Relaxed structures from a DFT study of Al on C's site next to Sn on C's site in C (Fd-3m)

They can include metastable forms and reference structures, such as a clean host or a free molecule. Learned potentials proposed many of the starting structures, and made any amorphous part.

A periodic cell (AlC254Sn, charge +1), relaxed in r2SCAN:
256
Lattice="-7.1201 7.1201 7.1201 7.1201 -7.1201 7.1201 7.1201 7.1201 -7.1201" pbc="T T T"
C 7.124 7.076 -7.069
C 6.23 6.206 -6.2
C 7.112 5.332 -5.324
C 5.338 7.116 -5.328
C 6.226 4.445 -4.442
C 4.451 6.231 -4.445
C 7.997 6.239 -4.444
C 6.226 8.011 -4.445
C 4.45 9.787 -4.445
C 7.111 3.561 -3.555
C 5.337 5.339 -3.557
C 3.563 7.124 -3.557
C 7.112 7.126 -3.558
C 3.565 10.673 -3.558
C 6.226 2.669 -2.67
C 9.774 2.679 -2.661
C 4.449 4.448 -2.671
C 8 4.455 -2.669
C 2.677 6.239 -2.674
C 6.227 6.23 -2.671
C 4.45 8.012 -2.672
C 7.111 1.784 -1.778
C 5.338 3.556 -1.783
C 8.886 3.568 -1.772
C 3.556 5.337 -1.784
C 7.115 5.34 -1.783
C 5.339 7.12 -1.785
C 3.558 8.9 -1.785
C 10.624 1.778 -1.705
C 2.686 0.882 -0.884
C 6.226 0.898 -0.895
C 0.906 2.64 -0.872
C 4.449 2.669 -0.891
C 8 2.67 -0.884
C 2.663 4.444 -0.895
C 6.228 4.44 -0.899
C 9.77 4.461 -0.878
C 4.45 6.223 -0.899
C 2.662 8.011 -0.899
C 0.9 13.331 -0.878
C 13.378 0.822 -0.816
C 9.75 0.89 -0.847
C 11.501 2.699 -0.816
C 3.567 0.003 0.001
C 7.112 0.016 -0.007
C 10.672 -0.007 0.021
C 1.799 1.775 0.021
C 5.337 1.783 0
C 8.875 1.781 0.026
C 12.457 1.778 0.025
C 3.556 3.555 -0.003
C 7.115 3.557 0.001
C 1.772 5.333 -0.006
C 5.341 5.32 -0.019
C 8.893 5.343 0.004
C 3.552 7.113 -0.014
C 1.759 8.903 -0.019
C 1.782 12.454 0.004
C 10.635 3.565 0.052
C 6.258 6.187 0.847
C 4.455 8.016 0.83
C 2.625 9.82 0.847
C 2.668 -0.882 0.89
C 6.23 -0.861 0.866
C 9.788 -0.891 0.899
C 0.894 0.882 0.908
C 4.451 0.895 0.891
C 7.997 0.896 0.9
C 11.565 0.886 0.905
C -0.894 2.667 0.899
C 2.677 2.665 0.899
C 6.227 2.669 0.891
C 9.764 2.671 0.92
C 0.883 4.444 0.885
C 4.45 4.441 0.884
C 8.011 4.44 0.892
C -0.896 6.239 0.899
C 2.666 6.228 0.888
C 0.879 8.011 0.884
C 0.879 11.572 0.892
C 7.124 -1.729 1.737
C 5.414 7.045 1.706
C 3.484 8.975 1.706
C 3.552 -1.76 1.774
C 10.687 -1.78 1.784
C 1.779 0.003 1.789
C 5.339 0.011 1.776
C 8.899 0.008 1.784
C -0.001 1.778 1.787
C 3.563 1.782 1.785
C 7.112 1.781 1.787
C 10.674 1.78 1.792
C -1.784 3.56 1.787
C 1.775 3.555 1.778
C 5.339 3.555 1.78
C 8.891 3.553 1.796
C -0.007 5.337 1.778
C 3.552 5.326 1.774
C 7.136 5.318 1.779
C -1.779 7.124 1.785
C 1.764 7.113 1.774
C -0.007 8.9 1.78
C -1.781 10.673 1.787
C 1.757 10.697 1.779
C 6.258 -2.597 2.603
C 9.806 -2.664 2.663
C 2.63 -2.628 2.671
C 4.445 -0.876 2.667
C 8.014 -0.873 2.663
C 2.669 0.895 2.673
C 6.226 0.894 2.672
C 9.789 0.892 2.675
C 0.887 2.669 2.672
C 4.45 2.668 2.672
C 8.003 2.668 2.679
C -0.893 4.448 2.672
C 2.662 4.441 2.672
C 6.235 4.437 2.67
C 9.798 4.438 2.676
C -2.667 6.231 2.673
C 0.879 6.223 2.672
C 4.455 6.17 2.677
C -0.894 8.012 2.672
C 2.608 8.016 2.677
C -2.667 9.787 2.672
C 0.876 9.797 2.67
Al 4.694 8.256 2.916
C 3.504 -3.486 3.559
C 1.754 -1.755 3.562
C 5.337 -1.755 3.559
C 8.92 -1.759 3.556
C 3.554 0.011 3.561
C 7.119 0.006 3.559
C -1.781 1.78 3.562
C 1.778 1.783 3.559
C 5.339 1.781 3.561
C 8.898 1.779 3.563
C -0.005 3.556 3.56
C 3.558 3.555 3.561
C 7.12 3.553 3.565
C -1.779 5.339 3.559
C 1.759 5.32 3.563
C 5.35 5.318 3.572
C 3.484 7.045 3.636
C -3.55 7.116 3.561
C -0.007 7.12 3.561
C -1.781 8.9 3.561
C 1.756 8.912 3.572
C -3.555 10.68 3.559
C 8.026 -2.652 4.421
C 6.226 -0.882 4.448
C 0.883 0.898 4.448
C 4.45 0.894 4.448
C 8.007 0.891 4.449
C -0.892 2.669 4.448
C 2.669 2.669 4.449
C 6.228 2.667 4.45
C 9.789 2.668 4.449
C -2.664 4.445 4.448
C 0.879 4.44 4.45
C -0.893 6.23 4.449
C -2.667 8.011 4.448
C -4.443 9.787 4.448
C 4.381 -2.597 4.48
C 2.644 -0.861 4.452
C 4.448 4.437 4.457
C 8.014 4.441 4.451
C -4.422 6.206 4.452
C 2.625 6.187 4.48
C 6.237 6.215 4.459
C 0.876 8.009 4.457
C 4.373 7.934 4.659
C 8.893 -3.572 5.329
C 7.107 -1.785 5.329
C 3.515 -1.729 5.346
C 1.771 0.016 5.334
C 5.336 0.006 5.341
C 8.895 -0.002 5.336
C 0 1.784 5.333
C 3.565 1.781 5.334
C 7.115 1.779 5.337
C -1.777 3.561 5.333
C 1.779 3.557 5.337
C 5.343 3.553 5.342
C 8.899 3.557 5.337
C -3.546 5.332 5.334
C -0.005 5.34 5.337
C 7.126 5.327 5.348
C -5.291 7.076 5.346
C -1.781 7.126 5.334
C -3.555 8.898 5.341
C 3.557 5.318 5.358
C 1.757 7.118 5.358
C 5.337 7.065 5.415
C 5.151 -3.426 5.475
C 6.199 -2.652 6.248
C 0.891 -0.889 6.221
C 4.441 -0.873 6.236
C 8.003 -0.896 6.225
C -0.885 0.889 6.218
C 2.678 0.896 6.219
C 6.227 0.891 6.229
C -2.672 2.677 6.218
C 0.894 2.67 6.222
C 4.457 2.668 6.225
C 7.999 2.669 6.221
C 2.67 4.44 6.233
C 6.229 4.441 6.236
C -4.45 4.452 6.221
C -0.891 4.455 6.222
C -2.666 6.239 6.219
C 0.879 6.231 6.233
C 4.449 6.192 6.273
C 7.107 -3.572 7.115
C 5.334 -1.759 7.142
C 0.016 -0.002 7.099
C 3.562 0.008 7.121
C 7.114 -0.002 7.117
C -1.77 1.792 7.098
C 1.804 1.781 7.097
C 5.341 1.779 7.12
C -3.563 3.577 7.099
C 0.006 3.568 7.108
C 3.574 3.553 7.113
C 7.115 3.557 7.121
C 1.782 5.343 7.115
C 5.34 5.316 7.146
C -1.78 5.365 7.097
C 4.441 -2.664 8.028
C 2.677 -0.891 8.01
C 0.931 0.89 7.972
C 4.453 0.892 8.011
C -0.883 2.679 7.996
C 2.698 2.671 7.986
C 6.227 2.668 8.011
C 4.454 4.438 8.02
C -2.671 4.492 7.972
C 0.9 4.461 7.992
C 0.072 1.778 8.846
C -1.784 3.634 8.846
C 3.562 -1.78 8.909
C 1.799 -0.007 8.894
C 3.57 1.78 8.896
C 1.83 3.565 8.857
C -0.683 0.814 9.715
C 0.962 2.699 9.723
C -2.747 2.878 9.715
C 0.931 -0.928 9.791
C 2.683 0.886 9.787
C 0.133 3.694 10.493
C 1.804 -1.804 10.682
C 0.072 -0.055 10.679
C 1.803 1.778 10.679
Sn -1.1 2.461 11.362
C 0.962 0.822 11.6
C 0.133 1.593 12.595

A periodic cell (AlC254Sn, net moment 1 μB), relaxed in r2SCAN:
256
Lattice="-7.1201 7.1201 7.1201 7.1201 -7.1201 7.1201 7.1201 7.1201 -7.1201" pbc="T T T"
C 7.13 7.071 -7.073
C 6.232 6.201 -6.202
C 7.119 5.325 -5.322
C 5.341 7.114 -5.332
C 6.228 4.442 -4.44
C 4.45 6.229 -4.447
C 7.994 6.241 -4.44
C 6.226 8.011 -4.447
C 7.112 3.558 -3.553
C 5.338 5.337 -3.559
C 3.565 7.125 -3.56
C 7.11 7.127 -3.559
C 2.672 2.671 -2.667
C 6.225 2.668 -2.669
C 4.447 4.443 -2.675
C 7.989 4.458 -2.659
C 2.677 6.238 -2.675
C 6.224 6.231 -2.671
C 4.451 8.01 -2.673
C 2.674 9.787 -2.67
C 9.72 2.704 -2.606
C 3.563 1.777 -1.778
C 7.11 1.783 -1.777
C 5.336 3.555 -1.784
C 3.559 5.329 -1.793
C 7.109 5.343 -1.779
C 5.337 7.115 -1.787
C 3.561 8.897 -1.784
C 1.785 10.671 -1.777
C 10.624 1.777 -1.733
C 8.849 3.567 -1.735
C 2.687 0.882 -0.879
C 6.227 0.898 -0.896
C 9.758 0.893 -0.858
C 0.919 2.663 -0.859
C 4.449 2.669 -0.89
C 7.982 2.674 -0.866
C 2.666 4.444 -0.895
C 6.222 4.441 -0.895
C 4.445 6.205 -0.915
C 2.666 8.002 -0.903
C 6.231 8.008 -0.899
C 2.68 11.557 -0.883
C 0.903 13.323 -0.876
C 13.384 0.84 -0.804
C 3.57 -0.002 0.004
C 7.119 0.018 -0.009
C 10.671 -0.003 0.017
C 1.808 1.781 0.03
C 5.337 1.783 -0.001
C 8.881 1.783 0.02
C 3.559 3.555 0
C 7.104 3.556 0.01
C 1.772 5.331 -0.006
C 5.337 5.319 -0.018
C 8.893 5.345 0.01
C 3.557 7.077 -0.044
C 1.762 8.895 -0.017
C 0.002 10.671 0.007
C 1.79 12.442 0.012
C 4.426 7.944 0.829
C 2.676 -0.895 0.898
C 6.239 -0.855 0.869
C 9.791 -0.887 0.897
C 0.9 0.882 0.909
C 4.453 0.895 0.891
C 8.005 0.901 0.898
C 11.571 0.888 0.895
C -0.889 2.671 0.894
C 2.683 2.666 0.905
C 6.222 2.67 0.895
C 9.788 2.671 0.895
C 0.883 4.444 0.888
C 4.447 4.442 0.886
C 8.007 4.442 0.891
C -0.897 6.238 0.899
C 2.658 6.209 0.88
C 6.228 6.198 0.86
C 0.875 8.002 0.887
C -0.892 9.787 0.895
C 2.656 9.761 0.878
C 0.895 11.557 0.902
C 5.348 7.073 1.731
C 3.432 8.715 1.654
C 3.567 -1.776 1.789
C 10.681 -1.781 1.785
C 7.161 -1.703 1.751
C 1.783 -0.002 1.791
C 5.342 0.017 1.775
C 8.911 0.02 1.783
C 0.001 1.777 1.785
C 3.566 1.782 1.787
C 7.116 1.784 1.785
C 10.684 1.783 1.783
C -1.782 3.558 1.782
C 1.778 3.555 1.78
C 5.336 3.554 1.78
C 8.902 3.556 1.782
C -0.015 5.329 1.781
C 3.554 5.329 1.775
C 7.123 5.319 1.77
C -1.782 7.125 1.786
C 1.735 7.077 1.778
C -0.006 8.897 1.782
C -1.782 10.673 1.789
C 1.782 10.669 1.796
C 6.295 -2.552 2.598
C 2.608 7.944 2.647
C 9.793 -2.665 2.672
C 2.637 -2.637 2.701
C 4.446 -0.865 2.668
C 8.034 -0.853 2.662
C 2.67 0.895 2.674
C 6.229 0.9 2.671
C 9.798 0.899 2.67
C -2.667 2.668 2.67
C 0.888 2.669 2.67
C 4.452 2.669 2.673
C 8.011 2.669 2.672
C -0.897 4.443 2.669
C 2.664 4.442 2.669
C 6.231 4.438 2.667
C 9.801 4.437 2.671
C -2.668 6.229 2.672
C 0.864 6.205 2.667
C 4.446 6.215 2.667
C 8.049 6.186 2.654
C -0.895 8.01 2.673
C -2.672 9.788 2.674
C 0.882 9.786 2.676
C 7.138 -3.439 3.525
C 7.183 7.039 3.51
C 8.916 -1.756 3.558
C 1.747 -1.747 3.566
C 5.329 -1.73 3.55
C 3.553 0.017 3.563
C 7.124 0.016 3.558
C -1.781 1.78 3.559
C 1.778 1.783 3.559
C 5.34 1.784 3.562
C 8.903 1.783 3.56
C -3.553 3.553 3.56
C -0.005 3.555 3.558
C 3.559 3.554 3.557
C 7.122 3.554 3.561
C -1.78 5.337 3.559
C 1.76 5.319 3.559
C 5.332 5.319 3.554
C 8.923 5.314 3.56
C -3.554 7.114 3.563
C -0.009 7.115 3.559
C 3.51 7.073 3.569
C -1.783 8.9 3.561
C 1.76 8.899 3.564
C -3.56 10.678 3.559
C 3.398 -3.397 3.741
C 6.103 -4.068 4.325
C 8.028 -2.63 4.444
C 6.228 -0.868 4.449
C 0.883 0.898 4.449
C 8.01 0.896 4.448
C -0.891 2.668 4.446
C 2.674 2.67 4.444
C -2.662 4.442 4.449
C 0.884 4.441 4.444
C -0.893 6.231 4.446
C 6.227 6.177 4.449
C -2.669 8.011 4.448
C 4.376 -2.552 4.517
C 2.648 -0.855 4.461
C 4.45 0.9 4.451
C 6.229 2.668 4.451
C 4.445 4.438 4.452
C 8.018 4.436 4.451
C -4.423 6.201 4.454
C 2.639 6.198 4.45
C 4.292 7.929 4.534
C 0.879 8.008 4.452
C 8.898 -3.559 5.335
C 7.12 -1.758 5.342
C 1.769 0.018 5.34
C 5.337 0.016 5.345
C 8.899 0.003 5.334
C 0.001 1.783 5.332
C 3.563 1.784 5.337
C 7.116 1.782 5.338
C -1.774 3.558 5.334
C 1.788 3.556 5.326
C 5.34 3.554 5.343
C -3.544 5.325 5.341
C 0 5.343 5.33
C 3.548 5.319 5.344
C -1.781 7.127 5.332
C 1.767 7.117 5.344
C 5.303 -3.439 5.359
C 3.529 -1.703 5.383
C 7.129 5.318 5.351
C 5.288 7.039 5.405
C -5.294 7.071 5.351
C 7.303 -5.489 5.524
C 4.449 -4.438 6.229
C 2.654 -2.653 6.249
C 0.886 -0.887 6.228
C 8.008 -0.883 6.229
C 2.676 0.901 6.226
C 6.226 0.896 6.232
C -2.666 2.666 6.224
C 0.913 2.674 6.203
C 4.45 2.669 6.233
C 8.003 2.663 6.225
C 2.67 4.442 6.229
C 6.23 4.436 6.24
C -0.881 4.458 6.211
C -2.661 6.241 6.216
C 0.886 6.233 6.227
C 6.222 -2.63 6.25
C 4.441 -0.853 6.255
C 4.432 6.186 6.27
C 5.347 -5.338 7.13
C 3.556 -3.553 7.127
C 7.113 -3.559 7.12
C 5.337 -1.756 7.138
C 0.002 -0.004 7.109
C 3.562 0.02 7.133
C 7.112 0.003 7.12
C -1.778 1.779 7.101
C 1.798 1.783 7.102
C 5.339 1.783 7.125
C -3.546 3.549 7.124
C 0.043 3.567 7.071
C 3.561 3.556 7.124
C 1.788 5.345 7.115
C 5.338 5.314 7.145
C -1.776 5.373 7.089
C -0.828 2.704 7.941
C 4.45 -2.665 8.015
C 2.675 -0.887 8.013
C 0.92 0.893 7.979
C 4.448 0.899 8.02
C 2.673 2.671 8.01
C 4.449 4.437 8.023
C -2.641 4.483 7.979
C 0.908 4.467 7.995
C -1.601 3.724 8.74
C 0.045 1.777 8.846
C 3.563 -1.781 8.903
C 1.795 -0.003 8.893
C 3.561 1.783 8.906
C 1.785 3.567 8.898
C -0.808 0.809 9.634
C 2.674 0.888 9.793
C 0.888 2.682 9.791
Sn -2.469 2.507 9.993
C 1.788 1.782 10.689
Al -1.076 1.291 11.386
C 0.974 0.84 11.606

A periodic cell (AlC254Sn, charge -1), relaxed in r2SCAN:
256
Lattice="-7.1201 7.1201 7.1201 7.1201 -7.1201 7.1201 7.1201 7.1201 -7.1201" pbc="T T T"
C 7.117 5.32 -5.316
C 5.342 7.111 -5.331
C 6.227 4.438 -4.436
C 4.449 6.228 -4.446
C 7.99 6.244 -4.437
C 6.225 8.012 -4.447
C 7.111 3.557 -3.55
C 5.336 5.336 -3.557
C 3.564 7.124 -3.56
C 7.107 7.13 -3.559
C 2.667 2.668 -2.666
C 6.225 2.668 -2.668
C 4.445 4.443 -2.674
C 7.988 4.46 -2.658
C 6.222 6.232 -2.669
C 4.451 8.01 -2.673
C 2.675 9.786 -2.671
C 9.721 2.707 -2.609
C 3.563 1.776 -1.777
C 7.111 1.784 -1.778
C 5.335 3.555 -1.782
C 3.556 5.327 -1.792
C 7.107 5.344 -1.777
C 5.336 7.116 -1.786
C 3.562 8.896 -1.784
C 1.786 10.67 -1.777
C 10.635 1.777 -1.738
C 8.849 3.567 -1.735
C 2.691 0.878 -0.878
C 6.228 0.901 -0.899
C 9.763 0.895 -0.862
C 0.914 2.645 -0.865
C 4.448 2.669 -0.891
C 7.982 2.676 -0.866
C 2.661 4.44 -0.897
C 6.221 4.443 -0.893
C 4.444 6.206 -0.912
C 2.667 8.001 -0.902
C 2.683 11.554 -0.883
C 0.908 13.313 -0.871
C 13.41 0.818 -0.793
C 3.572 0 0.003
C 7.12 0.023 -0.015
C 10.676 -0.003 0.014
C 1.811 1.782 0.032
C 5.338 1.785 -0.002
C 8.884 1.785 0.017
C 3.558 3.555 0
C 7.105 3.557 0.01
C 1.771 5.329 -0.007
C 5.337 5.322 -0.014
C 8.891 5.346 0.012
C 3.559 7.079 -0.039
C 1.764 8.896 -0.015
C 0.002 10.67 0.008
C 1.792 12.438 0.013
C 0.009 14.175 0.061
C 4.429 7.948 0.837
C 2.676 -0.893 0.897
C 9.794 -0.886 0.895
C 6.241 -0.847 0.861
C 0.901 0.878 0.912
C 4.454 0.897 0.891
C 8.007 0.903 0.895
C 11.576 0.887 0.892
C -0.888 2.668 0.889
C 2.686 2.665 0.908
C 6.222 2.672 0.895
C 9.79 2.672 0.893
C 0.882 4.44 0.882
C 4.447 4.443 0.886
C 8.007 4.443 0.893
C 2.659 6.209 0.881
C 6.229 6.202 0.867
C 0.877 8.001 0.888
C -0.892 9.786 0.896
C 2.66 9.763 0.881
C 0.896 11.554 0.904
C -0.886 13.309 0.928
C 7.161 -1.692 1.737
C 5.352 7.08 1.745
C 3.438 8.721 1.66
C 3.565 -1.77 1.786
C 10.681 -1.782 1.785
C 1.782 0 1.793
C 5.342 0.021 1.772
C 8.913 0.021 1.781
C 0.002 1.776 1.784
C 3.568 1.784 1.789
C 7.117 1.785 1.784
C 10.687 1.782 1.78
C 1.779 3.555 1.779
C 5.337 3.555 1.781
C 8.904 3.556 1.782
C -0.013 5.327 1.778
C 3.556 5.33 1.777
C 7.124 5.32 1.773
C -1.781 7.124 1.785
C 1.74 7.079 1.78
C -0.005 8.896 1.783
C -1.783 10.671 1.79
C 1.781 10.671 1.797
C 6.297 -2.538 2.577
C 9.791 -2.666 2.672
C 2.628 -2.628 2.701
C 4.444 -0.86 2.665
C 8.033 -0.851 2.658
C 2.669 0.897 2.675
C 6.23 0.901 2.67
C 9.8 0.899 2.668
C -2.666 2.667 2.668
C 0.888 2.669 2.669
C 4.453 2.67 2.675
C 8.012 2.669 2.671
C -0.895 4.443 2.666
C 2.665 4.443 2.668
C 6.231 4.439 2.669
C 9.802 4.436 2.67
C -2.667 6.228 2.671
C 0.866 6.206 2.665
C 4.449 6.217 2.67
C 8.048 6.186 2.661
C 2.616 7.948 2.651
C -0.894 8.01 2.672
C -2.673 9.788 2.675
C 0.883 9.786 2.677
C 7.116 -3.429 3.511
C 5.323 -1.723 3.545
C 7.177 7.039 3.518
C 8.911 -1.758 3.557
C 1.74 -1.74 3.566
C 3.551 0.021 3.563
C 7.123 0.017 3.556
C -1.781 1.78 3.558
C 1.777 1.785 3.559
C 5.341 1.785 3.562
C 8.904 1.782 3.56
C -3.551 3.551 3.558
C -0.004 3.555 3.556
C 3.56 3.555 3.558
C 7.123 3.553 3.562
C -1.778 5.336 3.557
C 1.764 5.322 3.559
C 5.336 5.319 3.557
C 8.926 5.311 3.56
C -3.553 7.111 3.563
C -0.007 7.116 3.557
C 3.524 7.08 3.574
C -1.783 8.9 3.561
C 1.763 8.901 3.564
C 3.379 -3.379 3.738
C 6.034 -4.015 4.255
C 8.017 -2.636 4.438
C 6.224 -0.867 4.446
C 9.794 -0.884 4.444
C 0.88 0.901 4.45
C 8.01 0.895 4.447
C -0.89 2.668 4.446
C 2.674 2.672 4.444
C -2.658 4.438 4.449
C 0.886 4.443 4.442
C -0.891 6.232 4.443
C 2.646 6.202 4.45
C -2.668 8.012 4.447
C 4.356 -2.538 4.519
C 2.639 -0.847 4.462
C 4.449 0.901 4.451
C 6.23 2.668 4.452
C 4.447 4.439 4.453
C 8.02 4.434 4.452
C -4.413 6.189 4.456
C 6.229 6.18 4.451
C 4.322 7.928 4.539
C 0.882 8.009 4.451
C 8.888 -3.566 5.332
C 5.289 -3.429 5.337
C 7.116 -1.761 5.337
C 1.764 0.023 5.341
C 5.335 0.017 5.345
C 8.898 0.002 5.334
C 0 1.784 5.332
C 3.562 1.785 5.338
C 7.117 1.781 5.339
C -1.771 3.557 5.333
C 1.789 3.557 5.326
C 5.341 3.553 5.344
C -3.537 5.32 5.339
C 0.002 5.344 5.328
C 3.552 5.32 5.346
C -1.78 7.13 5.328
C 1.771 7.119 5.342
C 3.516 -1.692 5.382
C 7.131 5.316 5.352
C 5.297 7.039 5.398
C -5.28 7.054 5.35
C 7.342 -5.562 5.564
C 4.453 -4.438 6.224
C 2.651 -2.65 6.25
C 6.217 -2.636 6.238
C 0.883 -0.884 6.23
C 8.005 -0.885 6.227
C -0.89 0.889 6.224
C 2.673 0.903 6.228
C 6.226 0.895 6.232
C -2.664 2.666 6.225
C 0.913 2.676 6.204
C 4.45 2.669 6.234
C 8.005 2.662 6.226
C 2.672 4.443 6.228
C 6.231 4.434 6.241
C -0.879 4.46 6.209
C -2.659 6.244 6.211
C 0.889 6.236 6.225
C 4.437 -0.851 6.254
C 4.439 6.186 6.269
C 5.357 -5.344 7.124
C 3.558 -3.553 7.124
C 7.111 -3.566 7.109
C 5.336 -1.758 7.132
C 0.001 -0.001 7.113
C 3.56 0.021 7.134
C 7.113 0.002 7.119
C -1.777 1.781 7.104
C 1.796 1.785 7.105
C 5.338 1.782 7.126
C -3.545 3.551 7.122
C 0.044 3.568 7.07
C 3.56 3.556 7.125
C 1.79 5.346 7.113
C 5.339 5.311 7.147
C -1.776 5.38 7.081
C -0.831 2.707 7.943
C 4.45 -2.666 8.012
C 2.674 -0.886 8.015
C 6.223 -0.884 8.016
C 0.917 0.895 7.985
C 4.447 0.899 8.021
C 2.672 2.672 8.012
C 4.449 4.436 8.023
C -2.64 4.492 7.969
C 0.908 4.47 7.992
C -1.603 3.741 8.72
C 5.34 -3.563 8.898
C 3.564 -1.782 8.902
C 1.793 -0.003 8.897
C 0.041 1.777 8.857
C 3.559 1.782 8.908
C 1.783 3.567 8.899
C -0.803 0.808 9.663
C 2.671 0.887 9.797
C 0.883 2.683 9.794
Sn -2.469 2.538 9.993
C 1.783 1.776 10.698
C 3.557 3.557 10.681
Al -1.033 1.379 11.428
C 0.986 0.818 11.631
